Simulation summary

According to r2SCAN+rVV10, a (010) slab of tantalum nickel germanide Ta₂NiGe (No. 11) (7.2 Å film) has a density of states N(E) averaged over approximately EF ± 0.2 eV of 0.804 states/eV per atom. At the r2SCAN level, a (110) slab of Ti-Mn-Pd compound Ti₃MnPd₄ (No. 123) (10.9 Å film) (remark: doubtful) shows a density of states N(E) averaged over approximately EF ± 0.2 eV of 0.742 states/eV per atom, a spin polarization ratio near the Fermi energy of -27.41 % and a maximum spin magnetic moment on a single atom of 3.536 μB. According to r2SCAN, CoSe2 (P-3m1) has a density of states N(E) averaged over approximately EF ± 0.2 eV of 0.564 states/eV per atom and an avg. Fermi velocity vF of 4.510 10⁵ m/s. According to optPBE-vdW, a (010) slab of Sr-Cu-Al compound Sr₄Cu₂Al₃ (No. 12) (4.0 Å film) has a density of states N(E) averaged over approximately EF ± 0.2 eV of 0.837 states/eV per atom. At the PBEsol level, a (10-10) slab of Mg-Ce-Cu compound MgCeCu₂ (No. 194) (11.8 Å film) shows a density of states N(E) averaged over approximately EF ± 0.2 eV of 3.050 states/eV per atom. According to HISS, a (10-10) slab of Sc-Au-Zn-Ga compound ScAu₂Zn₂Ga (No. 164) (11.6 Å film) has a density of states N(E) averaged over approximately EF ± 0.2 eV of 0.279 states/eV per atom. According to PBEsol, the Ru-Ni-Cu compound RuNiCu (No. 44) has a density of states N(E) averaged over approximately EF ± 0.2 eV of 1.497 states/eV per atom and an avg. Fermi velocity vF of 2.077 10⁵ m/s. At the PBEsol level, a (10-10) slab of magnesium platinum gallium germanide Mg₃PtGa₃Ge₂ (No. 189) (11.7 Å film) shows a density of states N(E) averaged over approximately EF ± 0.2 eV of 0.302 states/eV per atom. At the PBEsol level, a (110) slab of Mg-Zr-Ti compound MgZr₃Ti₂ (No. 123) (6.4 Å film) shows a density of states N(E) averaged over approximately EF ± 0.2 eV of 1.575 states/eV per atom. According to r2SCAN+rVV10, a (100) slab of Ni-Cu compound Ni₄Cu₅ (No. 139) (11.2 Å film) has a density of states N(E) averaged over approximately EF ± 0.2 eV of 0.670 states/eV per atom, a spin polarization ratio near the Fermi energy of -45.72 % and a maximum spin magnetic moment on a single atom of 0.890 μB. According to r2SCAN+SOC, the Y-Pt-In compound Y₂Pt₂In₃ (No. 12) has a density of states N(E) averaged over approximately EF ± 0.2 eV of 0.656 states/eV per atom. According to r2SCAN, TiCrSiN (11-20) (No. 160) (7.2 Å film) has a density of states N(E) averaged over approximately EF ± 0.2 eV of 0.480 states/eV per atom and a spin polarization ratio near the Fermi energy of 10.63 %.